Calculated properties

At the r2SCAN+rVV10 level, a surface Zn atom (bonded to 2 O and F, and to F of the adsorbate; 2.7 Å below the adsorbate-free surface's top heavy atom) beside reacted WF6 (split into F5W (on O and Zn) and F (on Zn)) on fluorinated wurtzite ZnO(10-10), with 11.9 F per nm² (coverage 0.75 per nm²) (remark: the surface is metastable, as it has a lower form; other products may be lower) shows a shortest bond length Zn-O of 1.91 Å, a longest bond length Zn-O of 1.94 Å, a bond length Zn-F of 1.95 Å and a bond length Zn-F (to the adsorbate) of 1.97 Å.